First-principles data

Formula  Symmetry  Case  Functional  Remark  Result
tetragonal TaNb2O6  #136  (100) face  r2SCAN meta-GGA  perhaps lowered by a distortion  specific surface energy 1.17 J/m2
tetragonal Hf2NbGe2  #127  (221) face  r2SCAN+rVV10  -  electron work function 4.16 eV
orthorhombic Be2PN3  #36  -  r2SCAN meta-GGA  -  V/N 7.8 Å³/atom
triclinic YCoW2O8  #2  -  r2SCAN+U  -  D_calc 7.64 g/cm3; energy relative to the most stable decomposition products 8 meV atom⁻¹
monoclinic BiCu4Al3(SO4)8  #12  (11-1) face  r2SCAN meta-GGA  -  specific surface energy 0.30 J/m2
hexagonal Ta2GeC  #194  -  r2SCAN meta-GGA  -  net magnetization 0.00 Bohr magnetons per atom
triclinic CaTaO4  #2  (110) face  band alignment in G0W0 (on r2SCAN's bands)  -  G0W0 ionization potential of the most stable surface 7.95 eV; electron affinity χ of the lowest-energy surface from G_0W_0 1.83 eV
rhombohedral La2SnAs  #166  -  r2SCAN+rVV10  -  enthalpy of formation -1.27 eV per atom
tetragonal Pb4Zr3TiO12  #107  -  r2SCAN meta-GGA  -  net magnetization 0.00 Bohr magnetons per atom
monoclinic Ag8Zn4MnSc3F28  #6  -  r2SCANh  -  theoretical band gap 2.38 eV
orthorhombic Au2(SeO3)2(SeO4)  #36  (201) face  r2SCAN+rVV10  may be polar  specific surface energy 0.67 J/m2
Sc5Cu2  I4/mmm  (110) surface  r2SCAN meta-GGA  -  electron work function 3.32 eV
triclinic CaBi4O8  #2  -  DD-r2SCANH with spin-orbit coupling  -  excess of the smallest direct bandgap over the fundamental bandgap at the DD-r2SCANH level 0.36 eV
monoclinic Bi2Te3  #12  (20-1) face  r2SCAN+rVV10  -  specific surface energy 0.14 J/m2
orthorhombic BaIrIn2  #63  (001) face  r2SCAN meta-GGA  -  electron work function 3.62 eV
TiGa4C4  P-3m1  -  GGA-PBEsol  -  modulus of rigidity 108 GPa; Young's modulus (Y) 267 GPa
RuSn  P213  -  HSE06 hybrid DFT  -  theoretical min. direct gap 0.54 eV; theoretical band gap with SOC 0.34 eV
trigonal Ba3P6O6N8  #147  -  HSE06 with spin-orbit coupling where it matters, at 300 K  -  HSE06 electron DOS mass 2.26 mₑ
orthorhombic TiCo2B4  #71  (112) face  r2SCAN meta-GGA  on (112), O next to Ti, H to B and Ti  r2SCAN activation energy for dissociation of adsorbed H2O 0.71 eV; dissociative chemisorption energy of H2O with fragments on neighbouring sites at the r²SCAN level -1.06 eV; ETS for H2O dissociation in r2SCAN -0.174 eV
VPd6Cd  P4/mmm  -  r2SCAN meta-GGA  -  enthalpy of formation -0.31 eV per atom
Ni4Al  P4/mmm  -  r2SCAN meta-GGA  -  largest atom-resolved magnetic moment 0.93 μB; saturation magnetization 0.37 T; magnitude of the spin polarization at the Fermi level 67 %; energy of the lowest non-ferromagnetic order relative to the ferromagnetic state 24 meV per magnetic atom
monoclinic Pd2Pt8Zn  #12  interstitial S atom  r2SCAN meta-GGA  -  single-atom sulfur binding energy in the host -1.64 eV; relaxation volume Ω_rel of an interstitial sulfur atom 19.5 Å^3; change in total magnetic moment of the cell on adding one S atom 0.00 μB
tetragonal YB2C2  #127  (001) face  r2SCAN+rVV10  -  electron work function 3.36 eV
monoclinic Sr4Zr4O11  #6  -  r2SCANh  -  net magnetization 0.00 Bohr magnetons per atom
tetragonal La2Ni4GeSb3  #115  (112) face, treated as non-magnetic  r2SCAN meta-GGA  -  electron work function 3.95 eV
rhombohedral AlGeSe  #166  -  r2SCAN+rVV10  -  enthalpy of formation -0.58 eV per atom
orthorhombic La3Si  #62  -  r2SCAN meta-GGA  -  modulus of rigidity 19 GPa; Young's modulus (Y) 47 GPa
tetragonal Mg2HfIn3  #123  -  r2SCAN meta-GGA  -  D_calc 7.15 g/cm3; energy relative to the most stable decomposition products 52 meV atom⁻¹; cohesive energy per atom 2.98 eV per atom; density of states at the Fermi level 0.54 per eV per atom
Nb2CP  P63/mmc  -  r2SCAN meta-GGA  -  net magnetization 0.00 Bohr magnetons per atom
monoclinic Nb2Te2Se  #11  -  r2SCAN+rVV10  -  D_calc 6.73 g/cm3; energy relative to the most stable decomposition products 64 meV atom⁻¹; cohesive energy per atom 4.91 eV per atom; density of states at the Fermi level 0.36 per eV per atom
orthorhombic LaRu2B2  #70  (111) face  RPBE  on (111), C next to La and Ru, H to B and Ru  final-state energy EFS for CH4 dissociation (adjacent fragments, RPBE) -0.11 eV
hexagonal PrPdSb  #194  -  r2SCAN meta-GGA  -  D_calc 8.22 g/cm3; energy relative to the most stable decomposition products 16 meV atom⁻¹; density of states at the Fermi level 0.33 per eV per atom